First-principles data

According to PBE0, a neutral vacancy on the Br sublattice in Rb2SeF4Br2 (I4/mmm) (36-atom cell) has a theoretical occupied-unoccupied gap of 2.592 eV, a total spin moment m_s of the cell of 1 μB and a largest atomic spin magnetic moment of 0.281 μB.
At the DFT-r2SCAN level, a neutral vacancy on the Si sublattice (site 6 of 6) in ordered Sn0.3Ge0.1Si0.6 (Cm) (30-atom cell) shows a theoretical occupied-unoccupied gap of 0.000 eV.
According to DD-r2SCANH, I substituting for Te (site 5 of 5) in Be3Zn3SeTe5 (P3m1) (1 in 15) has a theoretical occupied-unoccupied gap of 0.000 eV.
According to BEEF-vdW, Cd3Hg2SeTe4 (R3m) has a theoretical occupied-unoccupied gap of 0.000 eV.
According to DFT-r2SCAN, Sn on the As site (site 3 of 6) in In2GaAs3 (Pm) (1 in 12) has a theoretical occupied-unoccupied gap of 0.000 eV.
According to SCAN+rVV10, Pt on the In site in zinc-blende InAs (F-43m) (1 in 16) (remark: doubtful: the moment doesn't fit the electron count, so bands are partly filled on this k-mesh) has a theoretical occupied-unoccupied gap of 0.000 eV.
According to evGW@r2SCAN, Sn on the Ga site in GaPSe4 (P-42c) (1 in 4) has a theoretical occupied-unoccupied gap of 1.065 eV.
At the GAM level, ordered Sn0.25Si0.25Ge0.5 (P-4m2) shows a theoretical occupied-unoccupied gap of 0.000 eV.
According to HSE06+D3(BJ), a neutral Li antisite on the Te site in Li3HTeO4 (P2_1/m) (36-atom cell) has a theoretical occupied-unoccupied gap of 2.496 eV, a total spin moment m_s of the cell of 3 μB and a largest atomic spin magnetic moment of 0.948 μB.
At the vdW-DF3-opt2 level, a neutral vacancy on the As sublattice (site 3 of 3) in Ga9NAs8 (P31m) (36-atom cell) shows a theoretical occupied-unoccupied gap of 0.000 eV.
According to r2SCAN+rVV10, Ta on the Cr site in CrF5 (Pbcm) (1 in 4) has a theoretical occupied-unoccupied gap of 0.512 eV.
According to DFT-PBEsol, Fe substituting for P in AgCu2PS4 (Pmn21) (1 in 4) has a theoretical occupied-unoccupied gap of 0.000 eV.
At the DFT-r2SCAN level, a neutral Au vacancy (next to 3 As) in Sr2Au2PAs (P-6m2) (24-atom cell) shows a theoretical occupied-unoccupied gap of 0.000 eV.
At the SG4 level, Zn on the Al site in In2Al2As3Sb (Amm2) (12.5% Zn) shows a theoretical occupied-unoccupied gap of 0.000 eV.
At the DFT-PBEsol level, a neutral vacancy on the O sublattice (next to 1 Co and 1 V) in melilite-type K2CoV2O7 (24-atom cell) shows a theoretical occupied-unoccupied gap of 0.111 eV.
According to DFT-r2SCAN, I on the Te site (4-fold site) in CsAlTe2 (C2) (1 in 16) has a theoretical occupied-unoccupied gap of 1.215 eV.
At the DFT-HSE06 level, Ge substituting for Zn in stannite Cu2ZnSiTe4 (I-42m) (1 in 4) (remark: doubtful: the k-mesh, or the interpolation on it, may be too coarse) shows a theoretical occupied-unoccupied gap of 0.046 eV.
According to rVV10, Nb on the Ta site in TaAt4 (C2/m) (25% Nb) has a theoretical occupied-unoccupied gap of 0.134 eV.
At the DFT-HSE06 level, Hg on the Al site (site 4 of 5) in InAl5As4Sb2 (P3m1) (1 in 20) shows a theoretical occupied-unoccupied gap of 0.000 eV.
According to PBEsol+D3(BJ), Bi on the Se site in BeAg2GeSe4 (I-4) (1 in 16) has a theoretical occupied-unoccupied gap of 0.059 eV.
At the OFR2 level, vanadium on the Ti site (site 3 of 3) in Mg2HfTi3O10 (Cm) (16.7% V) shows a theoretical occupied-unoccupied gap of 0.976 eV.
According to BEEF-vdW, S substituting for Te in Cd2HgSe2Te (Imm2) (1 in 5) has a theoretical occupied-unoccupied gap of 0.055 eV.
At the DD-r2SCANH level, a neutral vacancy on the In sublattice (site 7 of 7) in In7AlP4As4 (Pm) (32-atom cell) (remark: doubtful: the moment doesn't fit the electron count, so bands are partly filled on this k-mesh) shows a theoretical occupied-unoccupied gap of 0.000 eV, a total spin moment m_s of the cell of 1.5 μB and a largest atomic spin magnetic moment of 0.413 μB.
According to DFT-HSE06, Se on the N site (site 1 of 5) in Ga8N5P3 (P3m1) (1 in 15) has a theoretical occupied-unoccupied gap of 0.000 eV.
According to r2SCAN+D3(BJ)-ATM, In6NP4As (P3m1) has a theoretical occupied-unoccupied gap of 0.000 eV.
At the DFT-HSE06 level, a neutral vacancy on the Cl sublattice in a sheet of LuHCl (24-atom cell) shows a theoretical occupied-unoccupied gap of 0.000 eV.
At the DFT-HSE06 level, C substituting for Al in rhombohedral LaAlO3 (R-3c) (1 in 8) shows a theoretical occupied-unoccupied gap of 2.345 eV, a total spin moment m_s of the cell of 1 μB and a largest atomic spin magnetic moment of 0.251 μB.
At the DFT-PBEsol level, a neutral As vacancy (next to 3 Ga and 1 In) in In5Ga2P5As2 (Cm) (42-atom cell) (remark: doubtful: it relaxed to a cell whose proportions differ from the given one's by over 8%) shows a theoretical occupied-unoccupied gap of 0.000 eV.
According to DFT-PBEsol, Ru on the Ta site (site 4 of 4) in BaTa6O16 (Amm2) (8.33% Ru) has a theoretical occupied-unoccupied gap of 0.398 eV.
At the vdW-DF-cx level, a neutral vacancy on the Ag sublattice in Ca2RuAgO6 (R3) (40-atom cell) shows a theoretical occupied-unoccupied gap of 0.000 eV.
At the HISS level, a neutral Ca self-interstitial in Ca5CoO6 (C2/m) (36-atom cell) shows a theoretical occupied-unoccupied gap of 3.702 eV, a total spin moment m_s of the cell of 7 μB and a largest atomic spin magnetic moment of 2.736 μB.
According to N12-SX, a neutral Ag-on-In antisite in Ag4InBi (F-43m) (24-atom cell) has a theoretical occupied-unoccupied gap of 0.000 eV.